Calculated properties

compound & system & functional & remark & avg. Na Born effective charge (BEC, aa component) [e] & site-averaged b-axis Born effective charge of sodium [e] & avg. Na Born effective charge (BEC, cc component) [e] & avg. Ti Born effective charge (BEC, aa component) [e] & site-averaged b-axis Born effective charge of titanium [e] & avg. Ti Born effective charge (BEC, cc component) [e] \\
\hline
perovskite CaTiO3 with 1 Bi for Ca and 1 Na for Ca in 8 formula units & lowest arrangement found, stress-free, space group Pm, pseudocubic axes a ≤ b ≤ c & PBEsol on r²SCAN+rVV10 geometries & not checked against measurements & 1.12 & 1.18 & 1.05 & 6.95 & 6.82 & 6.70 \\